First-principles data

cubic Na3SbTe3 (#198) was studied in r2SCANh, where its formation energy per atom equals -0.81 eV atom⁻¹. Within r2SCAN, TaNbO4 (C2/m) is found to have a formation energy per atom of -2.82 eV atom⁻¹. orthorhombic Sr(N3)2 (#70) was studied in r2SCAN, where its formation energy per atom equals -0.23 eV atom⁻¹. As measured, it has a formation enthalpy of 1.7 kcal/mol. Within r2SCAN+rVV10, tetragonal La2Sc2O (#123) is found to have a formation energy per atom of -1.31 eV atom⁻¹.